Calculated properties

With Hartree-Fock, we obtain for LiKO (Cmce, #64) a cell volume per atom of 15.0 Å³/atom.
Calculations on LaFCl2 (R3m, #160) with BLYP+D3 yield a cell volume per atom of 24.0 Å³/atom.
Calculations on In2Ni3Ge (P6/mmm, #191) (biaxial ε_∥ = -2.4%, (11-20) plane) with GGA-PBEsol yield a cell volume per atom of 15.5 Å³/atom.
With vdW-DF3-opt1, we obtain for AlCu2BSe4 (I-4, #82) (under uniaxial strain of +3% in the [001] direction) a cell volume per atom of 19.2 Å³/atom.